## densified glassy SiO2, reaction Si-O + H2 → Si-H + H-O of one molecule with one Si-O bond, at one 1.63 Å bond picked as typical, with the attacked Si bonded to 4 O, and the leaving O to 2 Si at an angle of 131° to the bond
PBE0-D3(BJ) on r²SCAN+rVV10 geometries results
remark: barely checked against measurements; the glass is a bond-switching model; probably about 0.2 eV too low, to judge by coupled cluster on molecules; a higher saddle may lie on the way
transition-state energy (relative to the free gas and the empty glass): 2.61 eV
activation barrier (from the molecule's lowest state beside the bond): 2.64 eV

## a free-standing (101) film of 6 cation layers cut from tetragonal (P42/nmc) ZrO2, indexed on a 3.6 × 3.6 × 5.2 Å cell, with 2 H2O taken up on each face, doped with 1 Sr for Zr and 1 O vacancy per 45 Å² cell, dopants in the second cation layer
PBEsol on r²SCAN+rVV10 geometries results
remark: not checked against measurements; includes a lasting rearrangement of the host; sensitive to the arrangement of H
change on doping in the vacuum-level step (face near the dopants minus far face): -0.72 eV

## complexation of aqueous Sn(C2H4NO2)(OH)3(H2O) by C2H5NO2 to form Sn(C2H4NO2)2(OH)2 plus 2 H2O, ligand, in any protonation state: glycinate
LC-ωPBE-D3(BJ)/SMD//B3LYP-D4 with no outer waters results
remark: not checked against measurements, and ωB97M-V/SMD's mean absolute error on binding constants is 9.3 log units
log10 of the equilibrium constant at 25 °C: 7.8

## bare Ta(110), C atom (in CO; bonded to O, and to 3 Ta of the surface) of reacted CO2 (split into CO (on Ta) and O (on Ta)), coverage 0.81 per nm²
RPBE ΔSCF on r²SCAN+rVV10 geometries results
remark: not checked against measurements; other products may be lower
core-level C 1s binding-energy shift (relative to C bonded to 2 O in gaseous CO2, after adding the adsorbate-free surface's work function): -8.59 eV

## ceria (CeO2) (Fm-3m), Sc on Ce's site, net spin 2 μB at charge +1 and 1 μB at charge 0
DD-r²SCAN results
remark: the same atoms are lower as another defect
mass-weighted displacement ΔQ between the charge states (+1/0): 3.06 amu^½ Å
largest displacement of an atom between the charge states (+1/0): 0.31 Å

## amorphous SiOₓ with x = 1.5 (modelled as Si44O66), one HF molecule, at one cell's bottleneck, in a ring of 7 Si and 5 O atoms, centred 2.05 Å from the nearest atom of the undisturbed glass, closest contact H to O 1.43 Å
transition-state theory on r²SCAN+rVV10 results
remark: not checked against measurements; the glass is a bond-switching model; uncertain by an order of magnitude or more; a real film may be far more permeable
log10 of the permeability in mol/(m s Pa) (that cell's, dilute gas, 200 °C): -17.8
log10 of the permeability in mol/(m s Pa) (that cell's, dilute gas, 400 °C): -17.0
log10 of the permeability in mol/(m s Pa) (that cell's, dilute gas, 900 °C): -16.2

## Al0.25Ga0.75N coherently grown on (0001)-oriented GaN, N atom (bonded to 3 Ga at 1.91 to 1.97 Å and 1 Al at 1.93 Å; 2.3 Å from the defect's centre; 1.6 Å into the Al0.25Ga0.75N from the interface at the N face (000-1) of GaN) at interstitial H (charge -1; 0.3 Å into the Al0.25Ga0.75N from the interface at the N face (000-1) of GaN) in a stack
PBEsol ΔSCF on HSE06 geometries results
remark: atoms' shifts narrowly missed their lab check; one small model of the interface; the alloy is an ordered stand-in
core-level N 1s binding-energy shift (relative to the same atom without the defect): -0.73 eV
initial-state part of the N 1s shift (relative to the same atom without the defect): -0.71 eV
final-state (screening) part of the N 1s shift (relative to the same atom without the defect): -0.02 eV

## SiH4(ads) → SiH3(ads) + H(ads) on MoSi2(112) (tetragonal, Si termination, Cl precoverage 8.1 nm⁻²), 1.24 nm² cell
rev-vdW-DF2 results
remark: the layer has a lower arrangement that the search missed; the surface itself rearranges; the layer rearranges into a higher form than its reference, and a lower one may exist; may include a further rebuilding of the surface; a lower path, on which other bonds change too, may exist
Si-H distance in the transition state (breaking bond): 1.67 Å
magnitude of the transition state's imaginary frequency (rigid slab): 117 cm-1
net Bader charge on the adsorbate in the transition state: 0.00 e
zero-point correction to the forward barrier: -0.02 eV

## α-Ge, substitutional Cr impurity, at the measured lattice, charge -1, spin 3/2, about C3v symmetry
DFT-HSE06 results
remark: may be spin-contaminated; sensitive to the k-mesh
net spin on all the Cr atoms: 3.73 electrons
net spin on all the Ge atoms: -0.72 electrons

## reaction AlI3* → AlI2* + I* on Al-terminated γ-TiAl(110) precovered with 4.4 N(CH3)2 per nm², 1.37 nm² cell
RPBE//rev-vdW-DF2 results
remark: the surface itself rearranges; the layer rearranges into a higher form than its reference, and a lower one may exist; the saddle has no imaginary mode on a rigid slab; the reactant is unbound in this method, so this means little
activation barrier from the adsorbed reactant: 1.73 eV

## substitutional Sb on the Nb site in amorphous NbN, mean over sites
PBEsol on r²SCAN geometries results
remark: not checked against measurements; a learned potential made the glass
substitution energy (against bulk Sb and bulk Nb): 4.15 eV

## Si-I, complex of a substitutional Pt impurity and a substitutional Se impurity, charge +1, spin 1/2, about C1 symmetry, nucleus: Si with 4 Si at 2.35 to 2.38 Å, 3.85 Å from the atom with the most spin
DD-PBE0 on HSE06 geometries results
remark: sensitive to the k-mesh; rough, as it's sensitive to the k-mesh; the isotropic part lacks core polarization
isotropic ²⁹Si hyperfine coupling a: -31.4 MHz
axial ²⁹Si hyperfine coupling b (A∥ = a + 2b): -4.25 MHz

## clean m-ZrO2(-111), C atom (bonded to 3 H and C; one of 4 alike) of intact adsorbed Zr(NEtMe)4, coverage 0.75 per nm²
r²SCAN ΔSCF on r²SCAN+rVV10 geometries results
remark: not checked against measurements
core-level C 1s binding-energy shift (relative to C bonded to 3 H and C in gaseous Zr(NEtMe)4): -0.36 eV
initial-state part of the C 1s shift (relative to C bonded to 3 H and C in gaseous Zr(NEtMe)4): 0.63 eV
final-state (screening) part of the C 1s shift (relative to C bonded to 3 H and C in gaseous Zr(NEtMe)4): -0.99 eV

## hcp Zr (10-16)[1-210] symmetric tilt grain boundary
DFT-PBEsol results
remark: not checked against measurements
work of separation: 3.11 J/m²

## O_i in a-In-Ga-Zn-O (In:Ga:Zn = 1:2:1), mean over sites
DFT-r2SCAN results
remark: a learned potential made the glass; not checked against measurements; it may sooner change its charge at most sites; a lower hop is often missed
lowest single-hop barrier (charge 0, the O-O bond passes to another pair of O): 1.13 eV

## zinc-blende GaSb (F-43m), Rh on Ga's site, in the growth that favours it most, with chemical potentials relative to the elements of -1.27 eV for Rh and -0.26 eV for Ga
r²SCAN+rVV10 with HSE06 band edges results
remark: an unsure finite-size correction; the defect may not keep this charge in a larger cell; not checked against measurements
formation energy with Fermi level at valence band top (charge +2): 2.96 eV